At the r2SCAN level, neutral boron in an interstitial position in cubic HfCrFeAl (space group F-43m) (supercell size: 32 atoms) (remark: doubtful) shows a largest displacement of a host atom of 0.528 angstrom.
At the rev-vdW-DF2 level, the (110) surface of KSrRhH6 (space group F-43m) (10.8 Å film) (remark: doubtful: it includes the strain energy of another functional's geometry) shows a surface energy of 0.51 J/m2.
According to PBEsol, the rhombohedral Ti2InN (11-20) surface (space group R-3m) (4.6 Å slab) has an electronic density of states near the Fermi level (within about 0.2 eV) of 0.524 states/eV per atom.
At the TASK level, LaMnSbO6 (space group P312) shows a directionally averaged hole effective mass (harmonic mean) of 2.712 m_0 and a largest local spin magnetic moment μ_spin of 3.071 μ_B.
According to HSE06, neutral antisite vanadium on the iridium sublattice in cubic V6IrGa (space group Pm-3) (supercell size: 32 atoms) has an electronic density of states near the Fermi level (within about 0.4 eV) of 0.642 states/eV per atom.
According to PBEsol, neutral antisite platinum on the silver sublattice (site 2 of 7) in orthorhombic PtPdAg14 (space group Amm2) (relative to the pure elements, supercell of 32 atoms) has an energy of formation of -0.06 eV.
At the HSE06 level, tetragonal Ti4WRu3 (space group P4/mmm) shows a calculated E_gap of 0.00 eV.
According to PBEsol, neutral antisite cobalt on the manganese sublattice in tetragonal Mn2CoAl3 (space group P4/mmm) (supercell size: 24 atoms) has an electronic density of states near the Fermi level (within about 0.4 eV) of 0.609 states/eV per atom, an electron spin polarization in an energy window around EF of -33.67 %, a total magnetic moment per cell of 15.9 μ_B and a largest local spin magnetic moment μ_spin of 2.396 μ_B.
At the r2SCAN level, orthorhombic MnCo2NiPt4 (space group Fmm2) shows a D_calc of 15.34 g/cc, a nearest-neighbor distance averaged over all atoms of 2.631 angstrom, a cell length a of 5.434 angstrom, a b-axis lattice constant of 8.733 angstrom, a lattice constant c of 9.232 angstrom and an average distance from Ni to its 12 nearest neighbors of 2.676 angstrom.
At the SG4 level, hafnium substituting for tantalum (site 1 of 2) in tetragonal Ta4W5Mo (space group P4/mmm) (1/16 substitution) (remark: doubtful: it includes the strain energy of another functional's geometry) shows a substitutional energy of 0.65 eV.
According to SevenNet-l3i5 (machine-learned potential), tin substituting for silicon in tetragonal Fe4IrCoSi2 (space group P-4m2) (1/8 substitution) has a substitutional energy of 2.05 eV.
According to HSE06, tetragonal TiVO4 (space group I41md) (remark: doubtful: it includes the strain energy of another functional's geometry) has an E_f of -2.85 eV/atom.
Experiment gives NbPd3 (I4/mmm) a = 3.895, c = 7.913 Å (D022). At the r2SCAN level, D022 NbPd3 shows a cell length a of 3.901 angstrom and a lattice constant c of 8.026 angstrom.
According to EAM (force field), the tetragonal Ag2Al (100) surface (space group P4/nmm) (4.3 Å slab) has a surface energy of 1.13 J/m2.
According to r2SCAN, Ga substituting for B (9-fold site) in Fe3B4 (space group Immm) (1 in 20) has a substitutional energy of 2.57 eV.
According to PBEsol, the orthorhombic NbPt3 (100) surface (space group Pmmn) (6.8 Å slab) has a surface energy of 2.08 J/m2.
According to mTASK, a two-dimensional structure of orthorhombic WReSe4 (space group Pmmn) (2L) has an electronic density of states near the Fermi level (within about 0.2 eV) of 0.415 states/eV per atom.
At the PET-OMat-S (machine-learned potential) level, triclinic Zr2Sc16As6P9S3 (space group P1) (pair in the close arrangement) (remark: doubtful: the cells may differ in a second way, such as a distortion that only some of them made, so their differences needn't come from the stated change) shows a pair binding energy (negative = bound) of -0.190 eV.
At the LAK level, a neutral Al-on-Ru antisite in TiRuNiAl (space group F-43m) (32-atom cell, from the pure elements) (remark: doubtful: it includes the strain energy of another functional's geometry) shows an energy of formation of 1.72 eV.
At the PBEsol level, the (10-10) surface of Zr3CoAl3Sn2 (space group P-62m) (6.0 Å film) (remark: doubtful) shows an electronic density of states near the Fermi level (within about 0.2 eV) of 0.421 states/eV per atom.
At the r2SCAN level, orthorhombic B2InP2As (space group Pmm2) shows a cell length a of 3.487 angstrom, a b-axis lattice constant of 3.508 angstrom, a lattice constant c of 15.99 angstrom, a D_calc of 4.641 g/cc, a nearest-neighbor distance averaged over all atoms of 2.125 angstrom and an average distance from B to its 4 nearest neighbors of 2.071 angstrom.
At the LDA level, rhombohedral SrCaNCl (space group R3m) shows a CBM effective mass of 0.58 m_0.
According to r2SCAN, Al substituting for Pt in Y2PtSi3 (space group P6/mmm) (1 in 4) has an electronic density of states near the Fermi level (within about 0.4 eV) of 0.287 states/eV per atom.
According to PET-MAD-S 1.6 (machine-learned potential), cadmium substituting for indium (site 1 of 2) in trigonal Y9In3O2 (space group P-3m1) (1/6 substitution) has a substitutional energy of 0.86 eV.
According to N12-SX, the monoclinic Ba2PdPH (010) surface (space group P21/m) (8.8 Å slab) has a calculated minimum direct energy gap of 1.585 eV.
According to PET-MAD-S 1.6 (machine-learned potential), tetragonal SrRu2SiP (space group I4mm) has a lowest ω_opt(Γ) (< 0 if imaginary) of 114.1 1/cm.
At the LDA level, a two-dimensional structure of orthorhombic Pd2Se3 (space group Cmcm) (2L) shows an E_vac − E_VBM of 4.88 eV.
At the HSE06 level, the rhombohedral Sc2BiTe (11-20) surface (space group R-3m) (6.2 Å slab) shows a workfunction of 3.59 eV.
According to r2SCAN, tetragonal CsRbK2Sr4Bi4 (space group I4mm) has a directionally averaged hole effective mass (harmonic mean) of 0.830 m_0 and a mixing energy relative to RbKSr2Bi2 and CsKSr2Bi2 in the P4mm structure of 0.227 meV atom⁻¹.
According to HSE06, Sn2AgAu3In2Bi2 (space group P3m1) has an electronic density of states near the Fermi level (within about 0.4 eV) of 0.340 states/eV per atom.
At the r2SCAN level, the tetragonal KNaEuNbO5 (100) surface (space group P4/nmm) (5.6 Å slab) shows a total magnetic moment per atom of 0.67 μB/atom.
At the r2SCAN level, RhCo4Al5 (space group P4/mmm) shows a calculated E_gap of 0.00 eV.